DFT results

Task: estimate the r²SCAN result for Al₂CuNi₂ [C2/c, #15].
Answer: 400–700 nm absorption cross section per volume of a sphere in water in the small-particle limit 19 μm²/μm³ and 700–1350 nm absorption cross section per volume of a sphere in water in the small-particle limit 4.6 μm²/μm³